First-principles data

L10 CrPt, (0 0 1) surface | r²SCAN | E_vac − E_F: 4.53 eV
orthorhombic ZnScCrS4 [Imma] | r²SCAN | net spin moment: 0.00 μB per atom
LaZnGa3 [I4mm], (112) surface | r²SCAN | specific surface energy: 0.85 J/m2
Hf6N5H [C2/m], no spin | r²SCAN | volume per atom: 11.6 Å3/atom
Ta4VGe3 [I4/mcm], (110) surface | r²SCAN | specific surface energy: 2.21 J/m2
orthorhombic gallium antimonate [Cmmm], (0 1 0) surface | r2SCAN+rVV10 | depth of the conduction band minimum below the vacuum level in semilocal DFT: 6.28 eV | semi-local DFT ionization potential (IP): 8.19 eV
monoclinic ZrNb2Te6 [C2/m] | rev-vdW-DF2 | density: 7.09 g cm⁻³ | energy above the lowest-energy combination of other phases: 44 meV per atom | D(E_F): 0.48 per eV per atom
monoclinic Ba5Ga4Se10 [C2] | HSE | theoretical direct gap E_g^dir: 2.81 eV | theoretical E_gap with SO coupling: 2.71 eV
Sr5V3O12F [P63/m] | G0W0 from r2SCAN | theoretical G₀W₀ quasiparticle band gap: 6.68 eV
HoNi2Al5 [Immm], interstitial Si | r²SCAN (remark: 4f moments left out) | E_b of one added Si atom: -1.49 eV | volume change on inserting one Si atom: 16.5 Å³ | Si-induced change in net cell magnetic moment (one atom added): 0.00 μB
monoclinic ScMoO2 [C2/c] | r2SCAN+U | ΔE_f: -2.59 eV/atom
SrIn2Se4 [Fddd] | r2SCAN+rVV10 | density: 5.16 g cm⁻³ | energy above the lowest-energy combination of other phases: -42 meV per atom | E_coh per atom: 3.78 eV/atom
cubic AlSi28C3 [I-43m] | r²SCAN | volume per atom: 18.1 Å3/atom
orthorhombic Sr3Pd2Bi3 [Cmcm] | r²SCAN | volume per atom: 29.1 Å3/atom
rhombohedral Ni3Si4 [R-3m], O_{i} | r²SCAN | volume change on inserting one O atom: 9.0 Å³ | O-induced change in net cell magnetic moment (one atom added): 0.00 μB
BaCu3Sb2 [C2/m] | r2SCAN+rVV10 | net spin moment: 0.00 μB per atom
monoclinic La3SbO3 [C2/m] | HSE | net spin moment: 0.00 μB per atom
triclinic BGGS [P1] | r²SCAN | hole polaron level depth (ε_pol − E_VBM): 1.15 eV | hole self-trapping energy: 0.407 eV
hexagonal Ni2SbTe2 [P63/mmc] | r2SCAN+rVV10 | density: 7.88 g cm⁻³ | energy above the lowest-energy combination of other phases: -29 meV per atom | E_coh per atom: 3.81 eV/atom | D(E_F): 0.43 per eV per atom
monoclinic Sc2SnO5 [C2/c] | HSE | theoretical direct gap E_g^dir: 4.23 eV
orthorhombic Ba4Sn4O11 [Amm2] | r²SCAN | ΔE_f: -2.37 eV/atom
orthorhombic Lu2Ni2Pb [Cmmm], (0 1 0) surface | RPA, on RPBE's structures | E_ads^RPA(CO): -1.43 eV
tetragonal Sc4AsSe3 [I4/mmm] | r²SCAN | surface energy of the most stable facet and termination: 0.48 J/m2 | work function ϕ of the energetically favoured termination of the easiest-to-form crystal face: 2.97 eV
orthorhombic Li3Rh2Ga [Fddd] | r²SCAN | bulk modulus: 81 GPa